DFT results

InGaZnO4 (indium gallium zinc oxide) [P2/m, No. 10], nearest-neighbor Sn_In–Zn_Ga pair, Ga and Zn ordered in rows, charge +1, spin 1/2, on the In site with 6 O at a mean 2.19 Å, about Cs symmetry, nucleus: Zn with 4 O at 1.97 Å, part of the defect, 2.52 Å from the atom with the most spin by r2SCAN on HSE06 geometries => quadrupole coupling eQVzz/h of ⁶⁷Zn 10.4 MHz, net spin on the atom (in its Voronoi cell) 0.024 electrons
ZnO (zinc monoxide), V_Zn, charge +1, spin 3/2, about C3v symmetry, nucleus: Zn with 4 O at 1.91 to 2.00 Å, 3.29 Å from the atom with the most spin, mean of 3 alike by r2SCAN on HSE06 geometries => quadrupole coupling eQVzz/h of ⁶⁷Zn -9.96 MHz, net spin on the atom (in its Voronoi cell) 0.010 electrons